cobalt boride (Co3B) (Pnma), (011) slab; r²SCAN; specific surface energy 2.69 J/m^2
aluminum fluoride (Al3F11) (C2/m), (100) slab; r²SCAN; specific surface energy 0.86 J/m^2
gold hafnium oxide (Au4Hf3O8) (R-3m), (10-14) slab; r²SCAN (remark: may be polar); specific surface energy 1.12 J/m^2
Pt-Ga compound Pt5Ga3 (Cmmm), (310) slab; r²SCAN; specific surface energy 1.35 J/m^2